r2SCAN gives Al$_4$CoBaSi$_2$ [P4/mmm] a field gradient Vzz (Ba) of 4.75 ×10²¹ V/m², a field gradient's asymmetry (Ba) of 0.00, a quadrupole coupling size (Ba) of 27.1 MHz, a highest NQR line (Ba) of 13.5 MHz, a field gradient Vzz (Co) of -2.19 ×10²¹ V/m² and a field gradient's asymmetry (Co) of 0.00.